DFT results

Task: estimate the PBEsol result for the (10-10) surface of LaPd2Ga (space group P63/mmc) (11.4 Å film).
Answer: E_vac − EF 3.44 eV

Task: estimate the r2SCAN result for BaPtSi₃ (space group I4mm, No. 107).
Answer: DOS near EF (about ±0.4 eV) 0.311 states/eV per atom

Task: estimate the r2SCAN result for the (100) surface of Mn2Zr2CGe2 (space group I4/mmm) (3.8 Å film).
Answer: DOS near EF (about ±0.2 eV) 0.635 states/eV per atom, degree of spin polarisation around EF -3.29 % and largest local magnetic moment (spin contribution) 4.143 μB

Q: What does HSE03 give for a (100) slab of SrMgPtGa₂ (space group Imm2, No. 44) (t_film = 4.4 Å)?
A: The E_vac − EF is 2.80 eV.